Calculated properties

Formula & Space group & Case & Functional & Surface energy per unit area [J m⁻²] \\
\hline
CdMoN2 & P63/mmc & (10-15) surface & r²SCAN & 1.3 \\
quartz-type BPO$_{4}$(10$\bar{1}$2) surface & - & - & r²SCAN & 1.1 \\
Li$_{10}$BaMg$_{2}$(011) surface & Fmmm & - & r²SCAN & 0.5 \\
Y$_{3}$GeSe$_{2}$(105) surface & Immm & - & r²SCAN & 0.8 \\
AuPb3 & I-42m & (112) surface & r2SCAN+rVV10 & 0.6 \\
Sc$_{3}$IrZn$_{2}$(131) surface & Cmmm & - & r²SCAN & 1.4 \\
Li$_{2}$SiS$_{3}$(100) surface & Cmc2$_{1}$ & - & r²SCAN & 0.3 \\
Ti$_{4}$VGe$_{3}$(110) surface & I4/mcm & - & r²SCAN & 2.0 \\
CaCu5-type YCo$_{5}$(20$\bar{2}$1) surface & - & - & r²SCAN & 2.1 \\
Be$_{4}$Te$_{3}$Se(114) surface & P$\bar{4}$m2 & - & r2SCAN+rVV10 & 0.6 \\
Sr$_{2}$Pt$_{4}$As$_{3}$(110) surface & I$\bar{4}$m2 & - & r²SCAN & 0.8 \\
Mg$_{2}$TeSe(101) surface & P$\bar{4}$m2 & - & r²SCAN & 0.5 \\
Cr3Si-type Mo$_{3}$Os(321) surface & - & - & r²SCAN & 3.2 \\
B2 OsAl(210) surface & - & - & PBEsol & 2.9 \\
TmIrSn(30$\bar{3}$2) surface & P$\bar{6}$2m & - & r²SCAN & 1.4 \\
NiIrSi(112) surface & Pnma & ISPIN = 1 & r²SCAN & 2.1 \\